Simulation summary

Task: estimate the r2SCAN on PBEsol geometries result for randomly distributed O interstitials in titanium disilicide (Cmcm) (6.1 per 100 lattice sites, begun on the site that a later DFT search found).
Answer: rough share of the projected density of states at the Fermi level (on Ti) 81 %, rough share of the projected density of states at the Fermi level (on Si) 17 % and rough share of the projected density of states at the Fermi level (on O) 2 %